Sc3Mg2Pd3 in P6_3/mcm, no. 193
functional: r2SCAN
E_form: -0.69 eV/atom